## indium zinc oxide (amorphous, 1 In per 2 Zn), Zn atom (bonded to 4 O at 1.93 to 2.04 Å), defect-free, quenched sample 7
LAK on r²SCAN geometries results
remark: such values missed their lab check; a learned potential made the glass
C_Q (e²qQ/h) of ⁶⁷Zn: -17.5 MHz

## MFM capacitor at V = 0 (film: Pca21 Hf$_{0.5}$Zr$_{0.5}$O$_2$ (001), both electrodes: Au (111)), 8 cation planes thick, ordered alloy, fcc Au strained to fit the film, abrupt single-domain model, polarization counted from cubic fluorite, polarized from bottom to top, with one O moved from the film's outermost layer into the electrode at the top interface, one per 79 Å², neutral cell, planes counted from the interface that the polarization points away from
r²SCAN+rVV10 results
remark: not checked against measurements; an electrode reconstructed; the defect may be spread over several sites
mean cation Bader charge q$_{Bader}$ in cation plane 7: 2.67 e
mean cation Bader charge q$_{Bader}$ in cation plane 8: 2.52 e